{"formula": "g-C3N4", "sg": "P-6m2", "xc": "HSE06", "calculated electronic band gap [eV]": 2.97}
{"formula": "alpha-cristobalite SiO₂", "sg": "#92", "xc": "r²SCAN+rVV10", "calculated electronic band gap [eV]": 6.35, "observed": "SiO2 (amorphous): band gap = 8.9 eV (approximate)"}
{"formula": "AcAsO₄", "sg": "#88", "xc": "DD-r²SCANH with spin-orbit coupling", "calculated electronic band gap [eV]": 7.47}
{"formula": "ordered BaMg₀.₅Zn₀.₅S₂", "sg": "#8", "xc": "an optimally tuned hybrid with spin-orbit coupling", "calculated electronic band gap [eV]": 3.74}
{"formula": "Li2PbTeO6", "sg": "R3", "xc": "HSE06", "calculated electronic band gap [eV]": 2.48}
{"formula": "CsPSe2", "sg": "C2/m", "xc": "HSE06", "calculated electronic band gap [eV]": 2.01}
{"formula": "Ag3IrTa2S6", "sg": "R-3m", "xc": "r²SCAN+rVV10", "calculated electronic band gap [eV]": 0.10}
{"formula": "KBaInAs2", "sg": "Ima2", "xc": "HSE06", "calculated electronic band gap [eV]": 1.80}